First-principles data

r2SCAN+rVV10 predicts that Ba1 Na1 P1 (space group P6̄2m, #189) (at 600 K) has a lattice thermal conductivity κL in the a direction of 1.0 W m-1 K-1, a lattice thermal conductivity along the b axis of 1.0 W m-1 K-1 and a lattice thermal conductivity along the c axis of 1.4 W m-1 K-1. r2SCAN+rVV10 predicts that Au3 Rb1 S2 (space group P3̄m1, #164) (at 300 K) has a phonon thermal conductivity of 0.45 W m-1 K-1, an isotopically pure lattice thermal conductivity of 0.45 W m-1 K-1, a lattice contribution to the thermal conductivity with 100 nm grains of 0.41 W m-1 K-1, a phonon thermal diffusivity of 0.30 mm²/s, a constant-volume heat capacity of 1.48 MJ/(m³ K) and an anharmonic linewidth/frequency (heat-capacity-weighted, %) of 5.2.